{"compound": "CuAlGeSiP4", "space_group": "I-4", "method": "r2SCAN", "magnetic moment [μB/atom]": 0.00}
{"compound": "BaNi5Ga3", "space_group": "P63/mmc", "method": "r2SCAN", "magnetic moment [μB/atom]": 0.00}
{"compound": "AuWSbO6", "space_group": "P42/mnm", "method": "r2SCAN+U", "D_calc [g cm⁻³]": 8.25, "energy above the convex hull of competing phases [meV atom⁻¹]": 52}
{"compound": "InAl3Sb4", "space_group": "P-43m", "method": "HSE06+D3", "theoretical energy gap [eV]": 1.48}
{"compound": "KNaLa2TiVO8", "space_group": "P4mm", "method": "r2SCAN", "magnetic moment [μB/atom]": 0.00}
{"compound": "Ta7C6", "space_group": "I4/mmm", "system": "(112) face", "method": "r2SCAN", "surface formation energy [J m-2]": 2.06}
{"compound": "Rb2SrHfO4", "space_group": "P2/c", "method": "an estimate of Ce³⁺'s light (r2SCAN+U ΔSCF and a learned potential's force constants)", "estimated Stokes shift of the Ce³⁺ emission [eV]": 0.31, "estimated PL linewidth of each Ce(III) doublet component at T = 300 K [meV]": 234}
{"compound": "ZrNi4Cd", "space_group": "F-43m", "system": "(110) face, non-spin-polarized", "method": "r2SCAN", "workfunction [eV]": 4.21}